First-principles data

Q: What does ωB97M(2)//PBE0-D3(BJ) give for the gas-phase reaction SiMe3(OEt) + H2O → SiMe2(OH)(OEt) + CH4?
A: The reaction enthalpy at 298 K is -114.0 kJ/mol.

Task: estimate the r2SCAN-D4//ωB97X-D3(BJ) result for the gas-phase reaction WF6 + Si(OH)2(OSiH3)2 → W(OSi(OH)(OSiH3)2)F5 + HF (second reactant: a molecular model of a geminal silanol; surface modeled: silica) (remark: not checked against measurements).
Answer: reaction enthalpy at 298 K -6.9 kJ/mol

Q: What does ωB97M-V//PBE0-D3(BJ) give for the gas-phase reaction AlH2I → AlI + H2 (remark: not checked against measurements)?
A: The reaction enthalpy at 298 K is 60.4 kJ/mol.

Task: estimate the ωB97M-V//ωB97X-D3(BJ) result for the gas-phase reaction Hf(MeCp)2(CH3)2 + B(OH)(OSiH3)2 → Hf(OB(OSiH3)2)(MeCp)(CH3)2 + MeCpH (second reactant: a molecular model of boron's hydroxyl; surface modeled: silica; MeCpH: 1-methylcyclopentadiene) (remark: not checked against measurements).
Answer: reaction enthalpy at 298 K 3.8 kJ/mol, Gibbs energy of reaction at 100 °C and 1 bar -3.6 kJ/mol, Gibbs energy of reaction at 200 °C and 1 bar -4.7 kJ/mol, Gibbs energy of reaction at 300 °C and 1 bar -5.5 kJ/mol and Gibbs energy of reaction at 400 °C and 1 bar -6.2 kJ/mol

Task: estimate the ωB97M-V//ωB97X-D3(BJ) result for the gas-phase reaction CoCp(CO) + Si(OH)(CH3)(OSiH3)2 → CoH(OSi(CH3)(OSiH3)2)Cp(CO) (second reactant: a molecular model of a silanol beside a methyl; surface modeled: a low-k organosilicate) (remark: not checked against measurements).
Answer: reaction enthalpy at 298 K 10.9 kJ/mol, Gibbs energy of reaction at 100 °C and 1 bar 95.5 kJ/mol, Gibbs energy of reaction at 200 °C and 1 bar 118.8 kJ/mol, Gibbs energy of reaction at 300 °C and 1 bar 142.1 kJ/mol and Gibbs energy of reaction at 400 °C and 1 bar 165.3 kJ/mol

Task: estimate the ωB97M(2)//PBE0-D3(BJ) result for the gas-phase reaction ZrCl3 → ZrCl2 + Cl (remark: not checked against measurements; a ground state's spin is unsure).
Answer: reaction enthalpy at 298 K 511.5 kJ/mol

Task: estimate the optB88-vdW//PBE0-D3(BJ) result for the gas-phase reaction Al(N(CH3)2)(CH3)2 → Al(CH3N)(CH3)2 + CH3 (remark: not checked against measurements).
Answer: reaction enthalpy at 298 K 347.0 kJ/mol

Task: estimate the PBE0-D3(BJ)//ωB97X-D3(BJ) result for the reaction of TiF4 with HI to form TiF3I and HF in the gas phase (remark: the same calculation in ωB97M-V missed its lab check on transition metals' reaction enthalpies).
Answer: reaction enthalpy at 298 K 36.4 kJ/mol

Task: estimate the r2SCAN-D4//ωB97X-D3(BJ) result for the formation of GeCl3SiClF2 from GeCl4 and SiF2 via gas-phase insertion.
Answer: reaction enthalpy at 298 K -196.9 kJ/mol

Task: estimate the ωB97M-V//PBE0-D3(BJ) result for the gas-phase reaction AlMe2(NHiPr) → AlHMe2 + HN=CMe2 (remark: not checked against measurements).
Answer: reaction enthalpy at 298 K 174.5 kJ/mol, Gibbs energy of reaction at 298 K and 1 bar 123 kJ/mol, Gibbs energy of reaction at 500 K and 1 bar 86 kJ/mol and Gibbs energy of reaction at 700 K and 1 bar 50 kJ/mol

Q: What does CCSD(T)//PBE0-D3(BJ) give for the gas-phase reaction SbH2(NHtBu) → SbH + tBuNH2 (remark: not checked against measurements)?
A: The reaction enthalpy at 298 K is 69.9 kJ/mol.

Task: estimate the r2SCAN-D4//ωB97X-D3(BJ) result for the reaction TaCl5(g) + SiH4(g) → Ta(SiH3)Cl4(g) + HCl(g) (remark: not checked against measurements).
Answer: reaction enthalpy at 298 K 127.5 kJ/mol

Task: estimate the CCSD(T)//ωB97X-D3(BJ) result for the reaction AlCl3(g) + SiHCl3(g) → Al(SiCl3)Cl2(g) + HCl(g) (remark: not checked against measurements).
Answer: reaction enthalpy at 298 K 148.0 kJ/mol

Task: estimate the ωB97M-V//PBE0-D3(BJ) result for the gas-phase reaction VO(OiPr)3 + H2O → VO(OH)(OiPr)2 + iPrOH (remark: not checked against measurements).
Answer: reaction enthalpy at 298 K 17.4 kJ/mol, Gibbs energy of reaction at 298 K and 1 bar 3 kJ/mol, Gibbs energy of reaction at 500 K and 1 bar -9 kJ/mol and Gibbs energy of reaction at 700 K and 1 bar -21 kJ/mol

Task: estimate the r2SCAN-D4//PBE0-D3(BJ) result for the gas-phase reaction CH3NCO → CH3 + NCO (remark: not checked against measurements).
Answer: reaction enthalpy at 298 K 355.7 kJ/mol

Q: What does PBE0-D3(BJ) give for the gas-phase reaction ZnH(tBu) → ZnH2 + Me2C=CH2 (remark: not checked against measurements)?
A: The reaction enthalpy at 298 K is 79.1 kJ/mol and the reaction entropy at 298 K and 1 bar is 147 J/(mol K).